Computed values

| Compound | Symmetry | System | Method | Remark | Result |
|---|---|---|---|---|---|
| Cd₇S₄Se₃ | R3, no. 146 | As_S (site 1 of 2), substituted fraction x = 1/8 | DFT-r2SCAN | - | lattice constant a 10.43 Å; lattice constant c 9.667 Å; mean distance from the doped site to its 6 nearest neighbours 2.780 Å; change in volume per atom 0.891 % |
| Sn₃Se₄ | C2/m, no. 12 | - | DFT-HSE06 | - | calculated band gap 0.0 eV |
| Au₃Pd | P6₃/mmc, no. 194 | Li_Pd, substituted fraction x = 1/6 | DFT-PBEsol | - | density of states within about 0.4 eV of the Fermi level 0.337 states/eV per atom |
| Rh₂Mn₃Se₈ | C2/m, no. 12 | Ru_Rh, substituted fraction x = 1/4 | PBEsol+DMFT | not the ground state | largest lasting moment of a d shell in the paramagnet 4.398 μB; largest instantaneous moment of a d shell 4.452 μB |
| (001)-oriented MoTiSi₄ surface | C2/m, no. 12 | slab thickness = 21.2 Å | HSE03 | doubtful: it includes the strain energy of another functional's geometry | surface energy 1.4 J/m2 |
| (101̄0)-oriented InPdLa surface | P6̄2m, no. 189 | slab thickness = 19.7 Å | DFT-r2SCAN | - | mean distance to the nearest neighbour 2.926 Å; distance between the film's outermost nuclei 18.40 Å; shortest distance between two atoms 2.802 Å |
| UO2Br | Cmcm | sheet, 2 layers | rVV10 | - | ionization energy 5.8 eV |
| Pt₂Co₇TaTi₂ | P2/m, no. 10 | Rh_Co (next to 8 Co, 2 Ta and 2 Ti), substituted fraction x = 1/14 | DFT-r2SCAN | - | substitution energy -0.7 eV |
| Ni₄B₄ClF₁₉ | C2, no. 5 | - | mBEEF | not the ground state | largest spin moment on one atom 1.806 μB |
| InAgScY | F4̄3m, no. 216 | neutral V_Ag, vs. pure elements, 32 atoms/cell | PET-OMAD-S (machine-learned potential) | - | defect formation energy 1.2 eV |
| YScTi2V2Ir4 | C222 | - | r2SCAN+SOC | - | energy of formation -0.7 eV/atom |
| L12 Ir₃Ti | Pm3̄m, no. 221 | In_Ir, substituted fraction x = 1/24 | r2SCAN+rVV10 | - | density of states within about 0.4 eV of the Fermi level 0.639 states/eV per atom |
| MoHf₄C₅ | R3̄m, no. 166 | neutral V_Hf (site 2 of 2), vs. pure elements, 30 atoms/cell | r2SCAN+SOC | doubtful: it includes the strain energy of another functional's geometry | defect formation energy 9.5 eV |
| (100)-oriented K₃OBr surface | P4/mbm, no. 127 | slab thickness = 10.9 Å | DFT (LDA) | - | electron affinity 1.3 eV |
| ordered Hf₀.₇₅Zr₀.₂₅O₂ | Pm, no. 6 | neutral Zr_Hf (site 3 of 3), 48-atom supercell | DFT-r2SCAN | - | mean outward shift of the defect site's first shell of neighbours 0.007 Å; largest shift of a host atom 0.018 Å |
| KNO2 | P21/c | (001) surface, 6.7 Å film | DFT-HSE06 | - | ionization energy 6.2 eV |
| In2Ga2Se3Te | Pm | - | PET-OMAD-S+D3(BJ) (machine-learned potential) | - | bulk modulus 36 GPa |
| Cu₄La₃P₄O₂ | I4/mmm, no. 139 | - | r2SCAN+D3(BJ)-ATM | doubtful | density of states within about 0.4 eV of the Fermi level 0.236 states/eV per atom |
| (101)-oriented CoTi₄Ge₃ surface | I4/mcm, no. 140 | slab thickness = 8.8 Å | SevenNet-0 (machine-learned potential) | - | surface energy 1.7 J/m2 |
| CrF₅ | Pbcm, no. 57 | Mn_Cr, substituted fraction x = 1/4 | optB88-vdW | doubtful: it includes the strain energy of another functional's geometry | substitution energy 1.5 eV |
| SrGe₂I₆ | C2/m, no. 12 | - | DFT (LDA) | doubtful | hole mass (harmonic mean over directions) 0.850 m_e |
| SnBaS₃ | P4mm, no. 99 | - | DFT-HSE06 | - | calculated band gap 0.0 eV |
| (112̄0)-oriented Zn₂Ni₂NbTi surface | P3̄m1, no. 164 | slab thickness = 8.5 Å | HSE12 | doubtful: it includes the strain energy of another functional's geometry | surface energy 2.3 J/m2 |
| Al₂Sr₃Ge₂ | - | slab model of the (010) surface, thickness of about 7 Å, with substitution of the outermost Al by Ga | AM05 | - | density of states within about 0.2 eV of the Fermi level 0.564 states/eV per atom |